Crystal & Case & Functional & Remark & Result \\
\hline
N_O near the SiO$_2$/Al$_{0.25}$Ga$_{0.75}$N heterointerface on the polar faces & 2.2 Å into amorphous SiO$_2$ from interface 1 (metal-polar Al$_{0.25}$Ga$_{0.75}$N(0001)/SiO$_2$), site bonded to 2 Si & HISS & one site in one model; includes a wider rearrangement of the stack; the same calculation in HSE06 missed its lab check & defect transition level (+2/+1) above E$_V$ of Al$_{0.25}$Ga$_{0.75}$N 1.22 eV; defect transition level (0/-1) above E$_V$ of Al$_{0.25}$Ga$_{0.75}$N 2.03 eV \\
an N dangling bond (backed by two Si and one Ga) with added F near the interface of Si3N4 on the polar faces of Al0.25Ga0.75N & 1.3 Å into the amorphous Si3N4 from interface 1, the metal face, (0001), of Al0.25Ga0.75N against Si3N4 & HISS & one site in one model; a lower structure may be missing; the passivant also bonds to other atoms; the passivant doesn't stay bonded at the defect; the defect moves or rebonds away from this site; the same calculation in HSE06 missed its lab check & defect transition level (0/-1) above E$_V$ of Al$_{0.25}$Ga$_{0.75}$N 1.11 eV \\